{"formula": "(11-20)-oriented Au₂Sr₂PAs surface", "sg": "P-6m2", "case": "11.0 Å thick", "xc": "r²SCAN+SOC", "valence band maximum below the vacuum level [eV]": 3.80}
{"formula": "Mn₄MoTi", "sg": "F-43m", "case": "iron atom occupying a manganese lattice site (FeMn), 1 in every 16 substituted", "xc": "DFT (LDA)", "remark": "doubtful: it includes the strain energy of another functional's geometry", "substitution energy E_sub [eV]": 0.04}